gas-phase reaction SeH(NH2) → SeH + NH2
functional: a collision-limit estimate on ωB97M(2)//PBE0-D3(BJ)
remark: not checked against measurements
log10(k∞,max/s⁻¹) at 200 °C: -9.3
log10(k∞,max/s⁻¹) at 300 °C: -4.6
log10(k∞,max/s⁻¹) at 400 °C: -1.4

gas-phase reaction Cu(guan) → Cu + guan, guan: N,N'-diisopropyl-2-dimethylamidoguanidinato
functional: a collision-limit estimate on ωB97M-V//PBE0-D3(BJ)
remark: not checked against measurements
log10(k∞,max/s⁻¹) at 200 °C: -12.1
log10(k∞,max/s⁻¹) at 300 °C: -7.1
log10(k∞,max/s⁻¹) at 400 °C: -3.5

gas-phase reaction [La(vinyl)3]2 → 2 La(vinyl)3
functional: a collision-limit estimate on ωB97M(2)//PBE0-D3(BJ)
remark: not checked against measurements
log10(k∞,max/s⁻¹) at 200 °C: -2.2
log10(k∞,max/s⁻¹) at 300 °C: 1.7
log10(k∞,max/s⁻¹) at 400 °C: 4.3

gas-phase reaction GaMe2(vinyl) → GaMe2 + vinyl
functional: a collision-limit estimate on PBE0-D3(BJ)
remark: not checked against measurements
log10(k∞,max/s⁻¹) at 200 °C: -19.0
log10(k∞,max/s⁻¹) at 300 °C: -12.4
log10(k∞,max/s⁻¹) at 400 °C: -7.8

gas-phase reaction BHMe2 → BHMe + Me
functional: a collision-limit estimate on CCSD(T)//PBE0-D3(BJ)
remark: not checked against measurements
log10(k∞,max/s⁻¹) at 200 °C: -29.5
log10(k∞,max/s⁻¹) at 300 °C: -21.1
log10(k∞,max/s⁻¹) at 400 °C: -15.3

gas-phase reaction Ge(NMe2)(OH)3 → Ge(NMe2)(OH)2 + OH
functional: a collision-limit estimate on CCSD(T)//PBE0-D3(BJ)
remark: not checked against measurements
log10(k∞,max/s⁻¹) at 200 °C: -30.3
log10(k∞,max/s⁻¹) at 300 °C: -21.9
log10(k∞,max/s⁻¹) at 400 °C: -16.0

gas-phase reaction GeH3(NEt2) → GeH2(NEt2) + H
functional: a collision-limit estimate on r2SCAN-D4//PBE0-D3(BJ)
remark: not checked against measurements
log10(k∞,max/s⁻¹) at 200 °C: -17.8
log10(k∞,max/s⁻¹) at 300 °C: -11.7
log10(k∞,max/s⁻¹) at 400 °C: -7.5

gas-phase reaction BMe2(OEt) → BMe2 + OEt
functional: a collision-limit estimate on ωB97M(2)//PBE0-D3(BJ)
remark: not checked against measurements
log10(k∞,max/s⁻¹) at 200 °C: -43.2
log10(k∞,max/s⁻¹) at 300 °C: -32.1
log10(k∞,max/s⁻¹) at 400 °C: -24.3

gas-phase reaction Co(acac)(C4H6) → Co(acac) + butadiene, C4H6: butadiene, acac: acetylacetonato
functional: a collision-limit estimate on PBE0-D3(BJ)
remark: not checked against measurements; a ground state's spin is unsure
log10(k∞,max/s⁻¹) at 200 °C: -2.6
log10(k∞,max/s⁻¹) at 300 °C: 1.3
log10(k∞,max/s⁻¹) at 400 °C: 3.9

the gas-phase reaction TiCl3(NC4H8) → TiCl3 + NC4H8, NC4H8: pyrrolidino
functional: a collision-limit estimate on r2SCAN-D4//PBE0-D3(BJ)
remark: not checked against measurements
log10(k∞,max/s⁻¹) at 200 °C: -14.7
log10(k∞,max/s⁻¹) at 300 °C: -8.8
log10(k∞,max/s⁻¹) at 400 °C: -4.6

gas-phase reaction Hf(CF3)(OMe)3 → Hf(CF3)(OMe)2 + OMe
functional: a collision-limit estimate on ωB97M-V//PBE0-D3(BJ)
remark: not checked against measurements; a species has a lower, rearranged form
log10(k∞,max/s⁻¹) at 200 °C: -36.9
log10(k∞,max/s⁻¹) at 300 °C: -26.9
log10(k∞,max/s⁻¹) at 400 °C: -19.8

gas-phase reaction HfF4(PH3) → HfF4 + PH3
functional: a collision-limit estimate on PBE0-D3(BJ)
remark: not checked against measurements
log10(k∞,max/s⁻¹) at 200 °C: 12.0
log10(k∞,max/s⁻¹) at 300 °C: 12.8

gas-phase reaction Fe(EtCp)2 → Fe(EtCp) + EtCp
functional: a collision-limit estimate on PBE0-D3(BJ)
remark: not checked against measurements; a ground state's spin is unsure
log10(k∞,max/s⁻¹) at 200 °C: -19.4
log10(k∞,max/s⁻¹) at 300 °C: -12.1
log10(k∞,max/s⁻¹) at 400 °C: -6.9

the gas-phase reaction VCl3(OEt) → VCl3 + OEt
functional: a collision-limit estimate on r2SCAN-D4//PBE0-D3(BJ)
remark: not checked against measurements
log10(k∞,max/s⁻¹) at 200 °C: -17.8
log10(k∞,max/s⁻¹) at 300 °C: -11.2
log10(k∞,max/s⁻¹) at 400 °C: -6.7

gas-phase reaction ZrCp2I2 → ZrCp2I + I
functional: a collision-limit estimate on PBE0-D3(BJ)
remark: not checked against measurements
log10(k∞,max/s⁻¹) at 200 °C: -14.1
log10(k∞,max/s⁻¹) at 300 °C: -8.7
log10(k∞,max/s⁻¹) at 400 °C: -4.9

gas-phase reaction Ti(NMe2)3(OH) → Ti(NMe2)3 + OH
functional: a collision-limit estimate on ωB97M(2)//PBE0-D3(BJ)
remark: not checked against measurements
log10(k∞,max/s⁻¹) at 200 °C: -37.1
log10(k∞,max/s⁻¹) at 300 °C: -27.7
log10(k∞,max/s⁻¹) at 400 °C: -21.0

gas-phase reaction AlH3(AsH3) → AlH3 + AsH3
functional: a collision-limit estimate on ωB97M-V//PBE0-D3(BJ)
remark: not checked against measurements
log10(k∞,max/s⁻¹) at 200 °C: 11.4
log10(k∞,max/s⁻¹) at 300 °C: 12.2
log10(k∞,max/s⁻¹) at 400 °C: 12.7

the gas-phase reaction VFCl3 → VCl3 + F
functional: a collision-limit estimate on PBE0-D3(BJ)
remark: not checked against measurements
log10(k∞,max/s⁻¹) at 200 °C: -30.3
log10(k∞,max/s⁻¹) at 300 °C: -22.1
log10(k∞,max/s⁻¹) at 400 °C: -16.3

gas-phase reaction BHEt2 → BEt2 + H
functional: a collision-limit estimate on CCSD(T)//PBE0-D3(BJ)
remark: not checked against measurements
log10(k∞,max/s⁻¹) at 200 °C: -31.0
log10(k∞,max/s⁻¹) at 300 °C: -22.6
log10(k∞,max/s⁻¹) at 400 °C: -16.7

the gas-phase reaction CrF2 → CrF + F
functional: a collision-limit estimate on ωB97M(2)//PBE0-D3(BJ)
remark: not checked against measurements
log10(k∞,max/s⁻¹) at 200 °C: -39.8
log10(k∞,max/s⁻¹) at 300 °C: -30.1
log10(k∞,max/s⁻¹) at 400 °C: -23.3

gas-phase reaction PH2 → PH + H
functional: a collision-limit estimate on PBE0-D3(BJ)
remark: not checked against measurements
log10(k∞,max/s⁻¹) at 200 °C: -19.1
log10(k∞,max/s⁻¹) at 300 °C: -13.0
log10(k∞,max/s⁻¹) at 400 °C: -8.7

the gas-phase reaction InH2(NHtBu) → InH2 + NHtBu
functional: a collision-limit estimate on PBE0-D3(BJ)
remark: not checked against measurements
log10(k∞,max/s⁻¹) at 200 °C: -12.5
log10(k∞,max/s⁻¹) at 300 °C: -7.0
log10(k∞,max/s⁻¹) at 400 °C: -3.2

the gas-phase reaction InF(OH)2 → InF(OH) + OH
functional: a collision-limit estimate on ωB97M-V//PBE0-D3(BJ)
remark: not checked against measurements
log10(k∞,max/s⁻¹) at 200 °C: -19.5
log10(k∞,max/s⁻¹) at 300 °C: -12.9
log10(k∞,max/s⁻¹) at 400 °C: -8.4

gas-phase reaction Sn(iPrCp)2 → Sn(iPrCp) + iPrCp
functional: a collision-limit estimate on CCSD(T)//PBE0-D3(BJ)
remark: not checked against measurements
log10(k∞,max/s⁻¹) at 200 °C: -9.3
log10(k∞,max/s⁻¹) at 300 °C: -3.9
log10(k∞,max/s⁻¹) at 400 °C: -0.1

gas-phase reaction SnMe2F2 → SnMeF2 + Me
functional: a collision-limit estimate on ωB97M-V//PBE0-D3(BJ)
remark: not checked against measurements
log10(k∞,max/s⁻¹) at 200 °C: -13.5
log10(k∞,max/s⁻¹) at 300 °C: -7.9
log10(k∞,max/s⁻¹) at 400 °C: -3.9

gas-phase reaction SnMe3(Me-amd) → SnMe2(Me-amd) + Me, Me-amd: N,N'-dimethylacetamidinato
functional: a collision-limit estimate on r2SCAN-D4//PBE0-D3(BJ)
remark: not checked against measurements
log10(k∞,max/s⁻¹) at 200 °C: -8.9
log10(k∞,max/s⁻¹) at 300 °C: -4.0
log10(k∞,max/s⁻¹) at 400 °C: -0.6

gas-phase reaction Si(GeH3)(NMe2)3 → Si(NMe2)3 + GeH3
functional: a collision-limit estimate on r2SCAN-D4//PBE0-D3(BJ)
remark: not checked against measurements
log10(k∞,max/s⁻¹) at 200 °C: -12.7
log10(k∞,max/s⁻¹) at 300 °C: -7.1
log10(k∞,max/s⁻¹) at 400 °C: -3.3

gas-phase reaction BMe2(acac) → BMe2 + acac, acac: acetylacetonato
functional: a collision-limit estimate on r2SCAN-D4//PBE0-D3(BJ)
remark: not checked against measurements
log10(k∞,max/s⁻¹) at 200 °C: -36.1
log10(k∞,max/s⁻¹) at 300 °C: -26.0
log10(k∞,max/s⁻¹) at 400 °C: -19.0

the gas-phase reaction PCl2I → PCl2 + I
functional: a collision-limit estimate on r2SCAN-D4//PBE0-D3(BJ)
remark: not checked against measurements
log10(k∞,max/s⁻¹) at 200 °C: -3.9
log10(k∞,max/s⁻¹) at 300 °C: -0.4
log10(k∞,max/s⁻¹) at 400 °C: 2.1

gas-phase reaction SnCpMe3 → SnMe3 + Cp
functional: a collision-limit estimate on ωB97M(2)//PBE0-D3(BJ)
remark: not checked against measurements
log10(k∞,max/s⁻¹) at 200 °C: -8.4
log10(k∞,max/s⁻¹) at 300 °C: -3.5
log10(k∞,max/s⁻¹) at 400 °C: -0.2

gas-phase reaction Mo(SiH3)F5 → MoF5 + SiH3
functional: a collision-limit estimate on ωB97M-V//PBE0-D3(BJ)
remark: not checked against measurements
log10(k∞,max/s⁻¹) at 200 °C: 8.1
log10(k∞,max/s⁻¹) at 300 °C: 9.9
log10(k∞,max/s⁻¹) at 400 °C: 11.2

gas-phase reaction Fe(iPr-fmd)2 → Fe(iPr-fmd) + iPr-fmd, iPr-fmd: N,N'-diisopropylformamidinato
functional: a collision-limit estimate on r2SCAN-D4//PBE0-D3(BJ)
remark: not checked against measurements; a ground state's spin is unsure
log10(k∞,max/s⁻¹) at 200 °C: -25.1
log10(k∞,max/s⁻¹) at 300 °C: -17.1
log10(k∞,max/s⁻¹) at 400 °C: -11.5